Calculations on IrCu3 (P63/mcm) with DFT-r2SCAN yield an energy of formation of 0.11 eV per atom. With r2SCAN+D4, we obtain for Bi2OTeS (P4/nmm) a bulk modulus of 62 GPa.